{"compound": "NiPdCo4", "space_group": "P3m1", "method": "r2SCAN", "net magnetic moment μ [Bohr magnetons per atom]": 1.40}
{"compound": "PdLiRbF6", "space_group": "P312", "method": "r2SCAN", "formation energy per atom [eV per atom]": -2.30}
{"compound": "Sr2IrZn", "space_group": "R3m", "system": "neutral Ir vacancy, 28-atom cell, from the pure elements", "method": "SG4", "remark": "doubtful: it includes the strain energy of another functional's geometry", "formation enthalpy [eV]": 0.51}
{"compound": "W2FeLiO8", "space_group": "C2/c", "system": "iron-site tin (Sn_{Fe}), 1/4 substitution", "method": "PBEsol", "remark": "not the ground state", "total spin magnetic moment of the cell [Bohr magnetons]": 14, "largest on-site spin moment [Bohr magnetons]": 3.737}
{"compound": "Pb7SnSe3Te5", "space_group": "P1", "system": "neutral Se-on-Pb antisite (site 5 of 7), 32-atom cell", "method": "M11", "calculated largest E_g near the Fermi energy [eV]": 4.191, "calculated HOMO-LUMO energy gap ΔE_HL [eV]": 4.191}
{"compound": "L12 InNi3", "method": "LDA", "electronic density of states near the Fermi level (within about 0.4 eV) [states/eV per atom]": 1.267, "spin polarization P close to the Fermi level [%]": -24.72, "largest on-site spin moment [Bohr magnetons]": 0.219}
{"compound": "Pt3TeS2Se3", "system": "As substituting for Se (site 3 of 3) in a sheet, 1 in 9", "method": "PBEsol", "remark": "doubtful", "work function Φ [eV]": 5.14}
{"compound": "GeSbSe", "space_group": "C2/m", "system": "nanosheet, 2 monolayers", "method": "PBEsol+D3(BJ)", "conduction band minimum below the vacuum level [eV]": 4.39}